{"formula": "solid Sc(C8H13O3)3 (C8H13O3 has SMILES CC([O-])=CC(=O)OC(C)(C)C)", "case": "molecular crystal, space group P21/c, 4 formula units per primitive cell, hypothetical packing copied from the Fe analogue", "xc": "rev-vdW-DF2", "calculated density [g cm⁻³]": 1.279, "cell edge length parallel to the unique axis [Å]": 16.088}
{"formula": "ceria (CeO2)", "case": "nickel substitutional on cerium, under the most favourable growth conditions for the dopant, Δμ_Ni = -1.31 eV and Δμ_Ce = -8.97 eV relative to the elemental phases", "xc": "r2SCAN with HSE06 band edges", "remark": "not checked against measurements", "defect formation energy ΔHD,q (q = +5, EF = EV) [eV]": -1.95, "defect formation energy ΔHD,q (q = +4, EF = EV) [eV]": -0.85, "defect formation energy ΔHD,q (q = +3, EF = EV) [eV]": -0.44, "defect formation energy ΔHD,q (q = +1, EF = EV) [eV]": 2.05, "defect formation energy ΔHD,q (q = 0, EF = EV) [eV]": 3.98, "defect formation energy ΔHD,q (q = -1, EF = EV) [eV]": 4.94}
{"formula": "the reaction CHCHCHCHCHO* + O* → CHCHCHCHCO* + OH* on Pt(111)", "xc": "optB88-vdW//rev-vdW-DF2", "remark": "the same calculation in rev-vdW-DF2 missed its lab check", "barrier height from the separately adsorbed reactants [eV]": 1.25}
{"formula": "monoclinic ZrO2", "sg": "P21/c", "case": "Mg on Zr's site next to interstitial H, charge 0, spin 1/2, about C1 symmetry, nucleus: Zr with 7 O at 2.08 to 2.19 Å, 2.08 Å from the atom with the most spin", "xc": "r2SCAN on HSE06 geometries", "remark": "this charge is never the stable one; the isotropic part lacks core polarization; in a test radical the isotropic part was over 25% off the all-electron value", "⁹¹Zr dipolar hyperfine term T (A∥ = a_iso + 2T) [MHz]": -0.59}
{"formula": "amorphous multicomponent oxide with In, Ga and Zn cations in a mole ratio of 1:1:4", "case": "metal with a share of the trapped electrons at an O vacancy holding one H (charge -1; with two electrons trapped on metals)", "xc": "HSE06 ΔSCF on r2SCAN geometries", "remark": "not checked against measurements; a learned potential made the glass; most sites may ionize in a larger cell; some sites include a lasting rearrangement of the glass; most sites are probably less stable than at charge +1", "In 3d binding energy shift scatter (1σ, 15 sites where the selected atom is In) [eV]": 0.31, "Zn 2p binding energy shift scatter (1σ, 14 sites where the selected atom is Zn) [eV]": 0.21}
{"formula": "clean Au(111)", "case": "surface Au atom (bonded to 9 Au, and to Cl of the adsorbate; level with the adsorbate-free surface's top heavy atom; one of 3 alike) beside the adsorbed product of the step TiCl4 → TiCl3* + Cl*, coverage = 0.86/nm2", "xc": "r2SCAN on r2SCAN+rVV10 geometries", "remark": "the real surface's full reconstruction is left out; the product may have lower forms", "Bader atomic charge q(Au) in the electronic ground state [e]": 0.08, "atoms-in-molecules (AIM) charge on Au with the core vacancy present and its charge counted [e]": 0.41}
{"formula": "vapor-phase oxidative addition (OA) step Ir(CH2CHCH2)(CO)3 + H2 → IrH2(CH2CHCH2)(CO)3", "xc": "PBE0-D3(BJ)//ωB97X-D3(BJ)", "remark": "the same calculation in ωB97M-V missed its lab check on transition metals' reaction enthalpies", "H(products) − H(reactants) at 298 K [kJ mol⁻¹]": -7.6}
{"formula": "amorphous Ga-Zn mixed oxide with a molar Ga-to-Zn ratio of 1:2", "case": "Zn atom (neighbours O at 1.89, 1.90 and 1.99 Å; nearest metal Ga at 3.02 Å; 4.55 Å from the defect) at an O vacancy with one H 2.1 Å away (charge 0; as H on metal; the missing O was bonded to 1 Ga and 3 Zn; the metals nearest to the vacant site are Ga at 1.7 Å, Zn at 2.1 Å, Zn at 2.4 Å, Zn at 2.4 Å and Zn at 3.3 Å)", "xc": "r2SCAN", "remark": "not checked against measurements; a learned potential made the glass; it may ionize in a larger cell; the isotropic part lacks core polarization; this form is never the stable one in HSE06", "⁶⁷Zn isotropic hyperfine parameter A_iso [MHz]": 31.3, "⁶⁷Zn hyperfine principal value (smallest in magnitude) [MHz]": 30.7, "intermediate-magnitude principal value of the ⁶⁷Zn hyperfine tensor [MHz]": 31.1, "principal ⁶⁷Zn HFCC (largest in magnitude) [MHz]": 32.2}
{"formula": "initially clean Ag(100) after adsorption of 6.0 O atoms per nm²", "case": "reaction O(g) → O(surface), in-plane supercell area: 1.33 nm2", "xc": "r2SCAN+rVV10", "remark": "this method missed its lab check", "avg. reaction energy, zero to current coverage [eV]": -3.68}
{"formula": "monoclinic hafnium oxide", "sg": "P2_1/c, No. 14", "case": "sulfur-tungsten pair (S_O–W_Hf), charge +1, spin 1/2, on the O site with 4 Hf at a mean 2.20 Å, about C1 symmetry, nucleus: Hf with 6 O at 2.00 to 2.36 Å and 1 S at 2.48 Å, 3.77 Å from the atom with the most spin", "xc": "r2SCAN on HSE06 geometries", "remark": "hardly checked against measurements for such a metal; the isotropic part lacks core polarization", "A_iso(¹⁷⁷Hf) [MHz]": 17.2, "axial part (A∥ − A_iso)/2 of the ¹⁷⁷Hf hyperfine tensor [MHz]": 0.91}
{"formula": "HfSiO4", "sg": "I41/amd", "case": "F on O's site next to Si on Hf's site, in its lowest form at each charge", "xc": "HSE06", "remark": "not checked against measurements", "lowest principal value of the elastic dipole tensor for q = +1, EF = E_VBM (positive = expansive) [eV]": -20.8, "median eigenvalue of Pij for q = +1 and EF = Ev (positive = lattice expansion) [eV]": -7.3, "P_max(q = +1, EF = E_VBM), largest eigenvalue of the elastic dipole tensor (positive = expansion) [eV]": 8.3}
{"formula": "Ge(001)-(2×1) with all other surface sites capped by H", "case": "reaction CH3* + H* → CH4(g) (recombinative desorption) at facing atoms of two dimer rows (Ge-CH3 and Ge-H), 2.56 nm² simulation cell", "xc": "rev-vdW-DF2//r2SCAN+rVV10", "remark": "r2SCAN+rVV10 missed its lab check on barriers", "forward activation energy [eV]": 1.97, "reverse activation energy from the adsorbed products [eV]": 0.94}